[PBE] LaYO₃ (lanthanum yttriate) (#156): average electron effective mass = 1.03 m₀
[PBE] MnP-type platinum monosilicide: cell parameter a = 5.654 Å, lattice constant b = 3.630 Å, lattice constant c = 5.996 Å, D_calc = 12.04 g cm⁻³, average nearest-neighbour interatomic distance = 2.437 Å, minimum nearest-neighbour distance for Pt = 2.437 Å [measured: a = 5.93 Å (oP8, on the paper's own axes), density = 12.4 g/cm³ (orthorhombic, 298 K)]
[r²SCAN] Ag₂SnWO₆ (#148): hole conductivity effective mass (directional harmonic mean) = 1.971 m₀
[BLYP] CuAuO₂ (#166), at 8 GPa (remark: doubtful: the run may have ended in a false, metastable or unconverged electronic or spin state): net magnetization = 0.00 Bohr magnetons per atom
[GFN1-xTB (tight binding)] ordered Ga₀.₈Al₀.₂N (#119), -1.5% biaxial strain in the (100) plane: V/N = 12.5 Å³ per atom
[optB88-vdW] WTiMo₂Te₈ (#25): density of states within about 0.4 eV of the Fermi energy = 0.439 states/eV per atom
[HSE06@PBE] Cd₂HgZn₃Te₆ (#156), P3m1 order with 10% unlike pairs: computed Eg = 0.98 eV
[TPSS] Ba₂RuTaO₆ (#225) (remark: doubtful): spin polarization ratio near the Fermi energy = -90.71 %, largest local magnetic moment (spin contribution) = 0.750 Bohr magnetons